With r²SCAN, we obtain for an In atom (bonded to 5 O; to 6 O without the defect; 2.66 Å from the defect) at an O vacancy (charge +2; the missing O was bonded to 2 In and 2 Zn; nearest metals Zn at 1.8 Å, Zn at 2.4 Å, In at 2.6 Å, Zn at 2.6 Å and In at 2.7 Å) in amorphous In-Zn oxide (In:Zn = 1:3) (remark: not checked against measurements; a learned potential made the glass; without the cell's charged background, about 0.2 eV higher per unit of positive charge; with the core hole its sign may differ) an initial-state In 1s binding-energy shift (relative to its element's mean in the defect-free film) of -0.19 eV and an initial-state In 1s binding-energy shift (relative to the same atom without the defect) of 0.20 eV.
Calculations on the gas-phase reaction TiCl3(OiPr) → TiCl3(OH) + propene with ωB97M-V//PBE0-D3(BJ) (remark: not checked against measurements) yield an activation enthalpy at 298 K (one step) of 191.5 kJ/mol, a Gibbs energy of activation at 298 K and 1 bar (one step) of 189 kJ/mol, a Gibbs energy of activation at 500 K and 1 bar (one step) of 187 kJ/mol and a Gibbs energy of activation at 700 K and 1 bar (one step) of 185 kJ/mol.
Calculations on the reaction [C4H7O2]* + Ru(EtCp)2 → EtCp* + [C4H7O2]Ru(EtCp) (Ru(EtCp)2 = bis(ethylcyclopentadienyl)ruthenium) at a full inhibitor layer of butanoic acid (bound by nPrCOOH + OH* → C4H7O2* + H2O; 0.7 per nm²) on SiOCH, modeled as methylated amorphous SiO2 with 2.8 Si-CH3 and 1.4 OH per nm² (1.45 nm² cell, gas at 10 Pa) with transition-state theory on rev-vdW-DF2//r2SCAN+rVV10 (remark: not checked against measurements; a higher saddle may lie on the way; from a constrained structure, not a true saddle; one patch of a glass that a learned potential made; the slab may have a lower form; with estimated vibrations) yield a log10 of the rate constant of the reaction from the adsorbed state in s⁻¹ (250 °C) of -14.5.
Calculations on an isolated slab of 6 cation layers cleaved from bulk rutile SnO2 (P42/mnm) along the (100) plane (in-plane lattice relaxed, with areas as cut, bare) with r2SCAN+rVV10 (remark: not checked against measurements) yield a lower principal in-plane strain from the bulk's lattice (positive if tensile) of -1.74 %, a higher principal in-plane strain from the bulk's lattice (positive if tensile) of 1.17 % and an energy gained by relaxing the in-plane lattice of 14.0 meV per cation.
With rev-vdW-DF2, we obtain for Ag substituting for one Al atom in the top layer of Al/Rh-terminated RhAl(110) a height of Ag above the clean surface's top atoms of 0.33 Å, a displacement of Ag from the lattice site of 0.33 Å, a distance from Ag to the nearest Rh of 2.73 Å, a distance from Ag to the nearest Al of 2.95 Å, a Bader charge of Ag of -0.10 e and a largest displacement of a host atom of 0.10 Å.
With B2GP-PLYP-D3(BJ)//ωB97X-D3(BJ), we obtain for gaseous InEt2(hmds) (name: (bis(trimethylsilyl)amido)diethylindium (INCA-1)) (remark: not checked against measurements) a vertical ionization energy of 7.93 eV, an adiabatic ionization energy of 7.44 eV, an adiabatic electron affinity of 0.60 eV and an anion vertical detachment energy of 1.58 eV.
With transition-state theory on rev-vdW-DF2//r2SCAN+rVV10, we obtain for the reaction [C4H10O3Si]H* + RuO4 → [C4H10O3Si]ORuO2(OH)* at a full inhibitor layer of butyltrihydroxysilane (bound by Si(nBu)(OH)3 + NH2* → SiC4H11O3* + NH3; 3.4 per nm²) on a-Si3N4 with 4.3 NH2/nm² and 4.3 NH/nm² (1.16 nm² cell, gas at 10 Pa) (remark: not checked against measurements; its edge-sharing tetrahedra may be unusually reactive; one patch of a glass that a learned potential made; the slab has a lower form; with estimated vibrations) a Arrhenius activation energy of the reaction from the adsorbed state (250 °C) of 0.71 eV, a log10 of the rate constant of the reaction from the adsorbed state in s⁻¹ (250 °C) of 5.2, a log10 of the reverse rate constant in s⁻¹ (250 °C) of -1.1 and a log10 of the reaction probability per collision (250 °C) of -8.3.
Calculations on the reaction CHNH* → HCN* + H* on Si-terminated C49-TiSi2(021) (axes a < c < b) with rev-vdW-DF2 (remark: not checked against measurements) yield a reaction energy (each species adsorbed separately) of -0.19 eV.
Calculations on SiGe (space group F-43m) doped with 3.7×10²⁰ cm⁻³ N occupying 1.56% of the Si sublattice (ordered alloy, periodic array of neutral dopants, at the undoped r2SCAN lattice, no spin-orbit coupling) with TASK on r2SCAN geometries (remark: not checked against measurements) yield a computed change in the band gap on doping (between the host-like band edges) of 0.041 eV.
With PBE0-D3(BJ)//ωB97X-D3(BJ), we obtain for gaseous IrCp(py) (name: (cyclopentadienyl)(pyridine)iridium) (remark: not checked against measurements; the ion is at best metastable) an anion vertical detachment energy (the anion is rearranged) of 1.39 eV.
With DD-PBE0, we obtain for an interstitial O2 molecule in amorphous Ga-Zn oxide (Ga:Zn = 2:1) (at a site beside a void where it rests at charge 0 as a triplet O2 molecule, with O bonded to no metal, and O bonded to Zn at 2.49 Å) (remark: a learned potential made the glass; not checked against measurements, and a related check on crystals missed; one site in one model) an effective correlation energy U of 0.22 eV.
Calculations on an O atom (bonded to 1 In, 1 Ga and 2 Zn at 1.85 to 2.14 Å) in amorphous InGaZnO4 (cooled at 3 K/ps) (defect-free, quenched sample 3) with HSE06 on r2SCAN geometries (remark: such values missed their lab check; a learned potential made the glass; the sign means little, as η is near 1) yield a quadrupole coupling C_Q of ¹⁷O of 2.39 MHz.
Calculations on the gas-phase reaction e + CF2BrI → CF2I + Br⁺ + 2e with r2SCAN-D4//ωB97X-D3(BJ) yield a thermochemical threshold energy at 0 K of 14.39 eV.
Calculations on the aqueous conversion of [MoO2(C2H3O2)(OH)(H2O)2] (distorted octahedral, singlet, ligand bound by 1 carboxyl O) to [MoO2(C2H3O2)(OH)(H2O)] (octahedral, singlet, ligand bound by 2 carboxyl O) (balanced by liquid water; ligand, in any protonation state: acetate) with ωB97M-V/SMD//B3LYP-D4 with no outer waters (remark: not checked against measurements) yield a standard Gibbs energy change at 25 °C of -13.1 kJ/mol.
With LDA, we obtain for monolayer MoSe2 on monolayer WSe2 at 0° twist with AbA BcB stacking (sites lettered from the bottom, anions in capitals, strained to a common lattice) (remark: not checked against measurements) a valence band maximum relative to the vacuum above of -5.318 eV and a conduction band minimum relative to the vacuum above of -4.116 eV.
With rev-vdW-DF2, we obtain for SiH4(a) → SiH3(a) + H(a) on the Mo(110) surface with a preadsorbed chlorine density of 8.9 atoms/nm² (1.12 nm² cell) (remark: this method missed its lab check on clean surfaces' barriers; the layer rearranges into a higher form than its reference, and a lower one may exist; the barrier may be far too high, as the top wasn't joined to the reactant; getting through the layer probably has a higher barrier; no saddle, as the path falls straight to the products) an energy of the proposed path's top above the separately adsorbed products of 0.26 eV and an energy of the proposed path's top relative to the gas-phase reactant of 0.21 eV.
Calculations on the reaction SiH3* → SiH2* + H* (decomposition of an adsorbed fragment; the group's H moves to a surface Si atom that is three or more bonds from its site, and its Si atom bonds to a surface Ge atom that is two bonds from its site) at the two atoms of one dimer (Si-SiH3 and Si-H) on otherwise clean Si(001)-2×1 in which one Ge atom sits in the nearest like top site that has no bond to the site (2.36 nm² cell) with RPBE//r2SCAN+rVV10 (remark: r2SCAN+rVV10 missed its lab check on barriers; a spin crossing wasn't calculated; a structure isn't fully relaxed) yield an activation barrier of 1.13 eV and a reverse barrier of 1.10 eV.
With r²SCAN, we obtain for R3m InGaZnO4 with 11.1% of the Ga atoms replaced by Ce (1.4×10²¹ cm⁻³) (crystal with Ga and Zn in separate layers, periodic array of neutral dopants, at the undoped r2SCAN lattice) (remark: not checked against measurements) a mean linear lattice strain if the cell were freed of 0.836 %, a lattice strain along c if the cell were freed of 0.742 %, a lattice strain perpendicular to c if the cell were freed of 0.884 %, a linear lattice strain per dopant density of 6.14 Å³ and a computed change in the band gap from the dopants' lattice strain alone of -0.094 eV.
With PBE0-D3(BJ)//ωB97X-D3(BJ), we obtain for the gas-phase dissociation Ge(O)Me2 → GeMe2 + O (remark: not checked against measurements; a structure keeps a stray imaginary mode) a bond dissociation energy at 0 K of 4.68 eV.
With PBE0-D3(BJ)/SMD//B3LYP-D4, we obtain for the aqueous cleavage of the Si-H bond of Si(OSiH3)3-H (a cluster model of silicon's native oxide) by HO2⁻ (keeping its O-O bond) (3 further explicit waters, etchant at 1 mol/L, associative path) (remark: this method missed its lab check) a Gibbs energy barrier at 25 °C (largest rise from the reactants or any minimum reached first) of 45.2 kJ/mol and a log10 of the Eyring rate per bond in s⁻¹ (25 °C, 1 mol/L of etchant) of 4.9.
With r2SCAN ΔSCF, we obtain for an O atom (of a hydroxyl; neighbours Ga at 1.86 Å (which has 4 O), Ga at 1.92 Å (6 O); H at 0.996 Å; 1.0 Å from the defect) at interstitial H (charge +1; as a hydroxyl; nearest metals Ga at 2.3 Å, Ga at 2.4 Å, Ga at 2.6 Å, Zn at 2.7 Å and In at 2.7 Å) in amorphous In-Ga-Zn-O (In:Ga:Zn = 2:2:1) (remark: a learned potential made the glass; without the cell's charged background, about 0.2 eV higher per unit of positive charge) a core-level O 1s binding-energy shift (relative to its element's mean in the defect-free film) of 1.72 eV.
With PBEsol ΔSCF on r2SCAN geometries, we obtain for a hafnium-on-titanium substitution in antiferrodistortive TiSrO3 (charge 0, atom: O with 1 Ti at 1.93 Å, 1 Hf at 2.03 Å and 4 Sr at 2.65 to 2.95 Å, 2.0 Å from the defect) (remark: such values missed their lab check) a core-level O 1s binding-energy shift (relative to the same site in the perfect crystal) of 0.14 eV and a core-level O 1s binding-energy shift (relative to the mean over O's sites in the perfect crystal) of 0.15 eV.
Calculations on Si–O bond cleavage by NH3 in the low-k organosilicate cluster model Si(CH3)(OH)2-OSiH3 in aqueous solution (3 further explicit waters, etchant at 1 mol/L, associative path) with DLPNO-CCSD(T)/CBS//B3LYP-D4 plus ωB97M-V/SMD solvation (remark: this method missed its lab check) yield a Gibbs energy barrier at 25 °C (largest rise from the reactants or any minimum reached first) of 119.7 kJ/mol and a log10 of the Eyring rate per bond in s⁻¹ (25 °C, 1 mol/L of etchant) of -8.2.
Calculations on GaAs (F-43m) with Cd on 3.7% of the Ga sites (8.1×10²⁰ cm⁻³) (periodic array of neutral dopants, at the undoped r2SCAN lattice, no spin-orbit coupling) with TASK on r2SCAN geometries (remark: the same calculation in HSE06 missed its lab check) yield a rise of the absorption edge (undoped host with as many holes in rigid bands) of 0.465 eV, an optical effective mass (undoped host with as many holes in rigid bands) of 0.404 m_e and a unscreened plasma energy (undoped host with as many holes in rigid bands) of 1.67 eV.